According to GGA-PBEsol, Ir2RhSe8 (P-1) has a volume of 19.2 Å³/atom.